Crystal  Space group  Case  Method  Result
tin selenide  I4/mmm, No. 139  -  r2SCAN+rVV10  density of states within about 0.2 eV of the Fermi energy 0.064 states/eV per atom
KBiNb2O6  I-42m  -  LAK  density of states within about 0.2 eV of the Fermi energy 0.352 states/eV per atom
Au2MnSc  P4/mmm, No. 123  with the lattice vectors of ScMnPt2  PBEsol+SOC  density of states within about 0.2 eV of the Fermi energy 0.837 states/eV per atom; largest local magnetic moment (spin contribution) 2.824 μB; maximum absolute site-resolved orbital moment m_orb 0.031 μB
CoRhAl  F-43m  -  LDA  density of states within about 0.2 eV of the Fermi energy 0.931 states/eV per atom; mean magnitude of the group velocity on the Fermi surface 2.881 10⁵ m/s; spin polarization P close to the Fermi level -60.82 %; largest local magnetic moment (spin contribution) 1.666 μB
Ga2AgCuW4  Pm, No. 6  +1.5% (001) biaxial strain  HSEsol  density of states within about 0.2 eV of the Fermi energy 0.326 states/eV per atom; strain energy 6.014 meV atom⁻¹; mean in-plane normal stress in the tension-positive convention 4.043 GPa
OsV2  P-3m1, No. 164  -  r²SCAN  density of states within about 0.2 eV of the Fermi energy 0.590 states/eV per atom; mean magnitude of the group velocity on the Fermi surface 4.938 10⁵ m/s
BeSe2  C2/m, No. 12  at 2 GPa  PBEsol  density of states within about 0.2 eV of the Fermi energy 0.205 states/eV per atom; mean magnitude of the group velocity on the Fermi surface 4.527 10⁵ m/s; enthalpy relative to the Pnnm phase 84.87 meV atom⁻¹
Sn2FeTi5O  Cm, No. 8  -  PBEsol  density of states within about 0.2 eV of the Fermi energy 0.904 states/eV per atom; spin polarization P close to the Fermi level -4.52 %; largest local magnetic moment (spin contribution) 2.191 μB
hexagonal yttrium disilicide  -  under +3.38% shear between [1-100] and [11-20]  SOGGA  density of states within about 0.2 eV of the Fermi energy 0.572 states/eV per atom; mean magnitude of the group velocity on the Fermi surface 6.813 10⁵ m/s
Fe7Mn3  P3m1  -  PBEsol  density of states within about 0.2 eV of the Fermi energy 1.202 states/eV per atom
Ti3C2  P-3m1, No. 164  -  r²SCAN  density of states within about 0.2 eV of the Fermi energy 0.645 states/eV per atom; Hill shear modulus 61.08 GPa; E_Hill 163.0 GPa; second-order elastic constant C11 371.0 GPa; second-order elastic constant C12 112.8 GPa; second-order elastic constant C13 69.88 GPa
SnTaS4  P-6m2, No. 187  -  r2SCAN+D3(BJ)  density of states within about 0.2 eV of the Fermi energy 0.469 states/eV per atom
AuTi4AsN2  P-6m2, No. 187  -  revTPSS  density of states within about 0.2 eV of the Fermi energy 0.459 states/eV per atom
In3Sc4S  Cmmm, No. 65  -  v2-sregTM  density of states within about 0.2 eV of the Fermi energy 0.568 states/eV per atom
CdI2-type hafnium ditelluride  -  -  rev-vdW-DF2  density of states within about 0.2 eV of the Fermi energy 0.291 states/eV per atom; mean magnitude of the group velocity on the Fermi surface 4.507 10⁵ m/s
BiSnIn2Au  P3m1, No. 156  -  LDA  density of states within about 0.2 eV of the Fermi energy 0.480 states/eV per atom